GGA-PBE gives BiFe2SbO6 (Cm) a formation energy of -1.2 eV per atom.
PBE+D4 predicts that Na2LiSbO4 (P-6m2) (remark: doubtful: it includes the strain energy of another functional's geometry) has a formation energy of -1.4 eV per atom.
GGA-PBE predicts that TiNbCN (P4/mmm) has a formation energy of -1.1 eV per atom.
r²SCAN gives Ca4CCl4 (I4/mmm) a formation energy of -1.8 eV per atom.
LDA gives Cr3FeSi4 (chromium iron silicide) (R3) (remark: doubtful: it includes the strain energy of another functional's geometry) a formation energy of -0.3 eV per atom.
GGA-PBE predicts that W4Mo3N7 (tungsten molybdenum nitride) (P-6m2) (P-6m2 order with 21% unlike pairs) (remark: doubtful: it includes the strain energy of another functional's geometry) has a formation energy of -0.2 eV per atom.
rev-vdW-DF2 predicts that Ge3Ta5C5Sn3 (P3m1) has a formation energy of 0.5 eV per atom.
GGA-PBEsol gives YSc6InN8 (C2/m) a formation energy of -2.0 eV per atom.
LDA predicts that Mo2S3Te (Imm2) (remark: doubtful: it includes the strain energy of another functional's geometry) has a formation energy of -0.8 eV per atom.
SevenNet-0 (machine-learned potential) gives ordered Co2Si0.25Ge0.75 (P-6m2) a formation energy of -0.2 eV per atom.
AM05 predicts that ordered Sn0.2Ge0.8Se0.2Te0.8 (Cm) (remark: doubtful: it includes the strain energy of another functional's geometry) has a formation energy of -0.1 eV per atom.
MACE-MPA-0 (machine-learned potential) predicts that SrHgO2 (strontium mercury oxide) (Pnma) has a formation energy of -1.7 eV per atom.
WC gives ordered Hf0.5Zr0.25Ti0.25O2 (Cmmm) (remark: doubtful: it includes the strain energy of another functional's geometry) a formation energy of -3.4 eV per atom.
LDA gives LiZnF3 (lithium zinc fluoride) (Pnma) a formation energy of -2.8 eV per atom.
r²SCAN+rVV10 predicts that In2B4N5As (Cm) has a formation energy of -0.5 eV per atom.
GGA-PBE gives Pb2HfRuO6 (lead hafnium ruthenium oxide) (I4/m) (remark: doubtful: it includes the strain energy of another functional's geometry) a formation energy of -1.8 eV per atom.